DFT results

Task: estimate the PET-OMat-S (machine-learned potential) result for CaOsN₃ (Cmcm).
Answer: lowest optical phonon at the zone centre (negative if imaginary) -172.8 cm⁻¹

Q: What does HSE06 give for Zr₃PtNiCuAl₃ (P-6)?
A: The lowest optical phonon at the zone centre (negative if imaginary) is 110.0 cm⁻¹.

Q: What does Stillinger-Weber (force field) give for Zn₈SeTe₇ (Pmm2)?
A: The lowest optical phonon at the zone centre (negative if imaginary) is 53.98 cm⁻¹.

Q: What does PET-MAD-S 1.6 (machine-learned potential) give for Zn₂SnPbW₂O₁₂ (P-3)?
A: The lowest optical phonon at the zone centre (negative if imaginary) is 61.57 cm⁻¹.

Task: estimate the PET-OMat-S (machine-learned potential) result for Ta₂Mo₅Co (Pmmm).
Answer: lowest optical phonon at the zone centre (negative if imaginary) 91.12 cm⁻¹

Task: estimate the PBEsol result for C4H12I4N2 (P-1) (at 6 GPa).
Answer: lowest optical phonon at the zone centre (negative if imaginary) 55.43 cm⁻¹

Task: estimate the PBEsol result for BaSrRu2Rh4In8 (P2/m).
Answer: lowest optical phonon at the zone centre (negative if imaginary) 55.25 cm⁻¹

Q: What does PET-OMat-S (machine-learned potential) give for Sn₄ZnSe₅ (I4)?
A: The lowest optical phonon at the zone centre (negative if imaginary) is -38.72 cm⁻¹.